Calculated properties

Q: What does WC give for CsPbInBr5Cl (space group P1) (remark: doubtful: it includes the strain energy of another functional's geometry)?
A: The mixing energy relative to CsPbInCl6 and CsPbInBr6 in the P312 structure is -0.219 meV/atom.